Crystal  Symmetry  Method  Remark  net magnetic moment μ [μ_B/atom]
Rb2K4Kr3Te3  I4/mmm  r²SCAN  -  0.0
LaF3 (lanthanum(III) fluoride)  Pm-3m  PBE  -  0.0
Cu2Li10BN5  C2/m  r²SCAN  -  0.0
Ba4Al3B3O13  P-43n  r²SCAN  -  0.0
OsNbB  Pmma  PBE  -  0.0
Pt5Al3  Pbam  PBE  -  0.0
TcVPb2O6  C2/m  r2SCAN+U  -  0.0
OsPTe  P21/c  r²SCAN  -  0.0
Li2ZrTiO4  I-4m2  r²SCAN  -  0.0
HfZn2S4  P-3m1  r2SCAN+rVV10  -  0.0
double perovskite CuCs2SbCl6  -  HSE06  -  0.0
TaCsS3  Cmc21  r2SCAN+rVV10  -  0.0
CsLiW3O9  P-6m2  r²SCAN  -  0.0
V2FeAg2RbO8  P-3  r2SCAN+U  -  0.0
SmGa4  I4/mmm  r²SCAN  4f moments left out  0.0
Cu5Na2S5  R3m  r²SCAN  -  0.0
Rb3TeBr  R3c  r2SCAN+rVV10  -  0.0
PtPoO4  P2/c  r2SCAN+rVV10  -  0.0
ZrAc2MgO6  C2/m  r²SCAN  -  0.0
Co5B2P  I4/mcm  PBEsol  -  0.2
AgMgLaP2  P3m1  r2SCAN+rVV10  -  0.0
BeCaH4  Cmcm  PBE0  -  0.0
CsFe2F7  Pmma  r2SCAN+U  -  0.0
AlIn3Zr5  P63/mcm  r²SCAN  -  0.0
HfBr2F2  P4/mmm  r2SCAN+rVV10  -  0.0
Ni2O3  Pbcn  r2SCAN+U  -  0.4
CoTlS2  R-3m  r2SCAN+rVV10  -  0.0
Ti3Pt3Al2  P63/mcm  r²SCAN  -  0.0
BeCO3 (beryllium carbonate)  P3121  r2SCAN+rVV10  -  0.0
Sc3C2Cl  P-3m1  r2SCAN+rVV10  -  0.0
Ir2PaLu  Amm2  PBE  -  0.0
Sr2NF (strontium nitride fluoride)  Fd-3m  HSEsol  -  0.0